RPBE on rescaled r2SCAN geometries run on an extra N atom in amorphous MoN, in one cell, at the most stable site, with nearby atoms Mo 1.92, Mo 1.93, Mo 2.26 Å away, without zero-point energy (remark: not checked against measurements; a most stable site has a host atom moved to another place, and a lower one may have been missed; a learned potential made the glass) finished: solution energy per atom at the energetically most favourable site, relative to N2(g) = -0.11 eV
RPBE on rescaled r2SCAN geometries run on added oxygen atom in amorphous Ta50C25N25, single structural model, most stable position, neighboring tantalum atoms at 2.06, 2.07, 2.20 and 2.29 Å, no zero-point correction (remark: not checked against measurements; a learned potential made the glass) finished: solution energy E_s per dissolved atom at the energetically preferred site, from O2 gas (spin S = 1) = -3.16 eV
PBEsol on rescaled r2SCAN geometries run on added hydrogen atom in amorphous Ta50N32O18, energetically most favourable site in one cell, with tantalum neighbours 1.93, 2.01 and 2.07 Å away, ZPVE omitted (remark: not checked against measurements; a learned potential made the glass) finished: solution energy per atom at the energetically most favourable site, relative to H2(g) = -0.74 eV
PBEsol on rescaled r2SCAN geometries run on added chlorine atom in amorphous Ru50Ta50, in one cell, at the most stable site, with nearby atoms Ru 2.37, Ru 2.48, Ta 2.48, Ru 2.51, Ta 2.62, Ta 2.70 Å away, without zero-point energy (remark: not checked against measurements; a site's energy may be too low, if the glass itself settled; a learned potential made the glass) finished: solution energy per atom at the energetically most favourable site, relative to Cl2(g) = 0.51 eV